{"formula": "thermal ALD of Mo on Mo(110) from MoOCl3, then Si2H6", "case": "doses: 10 Pa for 2 s then 100 Pa for 10 s, with 5 s purges", "xc": "a mean-field microkinetic model on r²SCAN+rVV10//rev-vdW-DF2 (worse than guessing on published processes)", "remark": "this model missed its lab check; some by-products' volatility is assumed; no growth of Mo, with solid SiO2 favoured; that may be false, as this functional puts deposition too far uphill", "net growth per cycle of molybdenum at a deposition temperature of 100 °C [atoms/nm²]": 0.00, "net growth per cycle of molybdenum at a deposition temperature of 200 °C [atoms/nm²]": 0.00, "net growth per cycle of molybdenum at a deposition temperature of 300 °C [atoms/nm²]": 0.00, "net growth per cycle of molybdenum at a deposition temperature of 400 °C [atoms/nm²]": 0.00}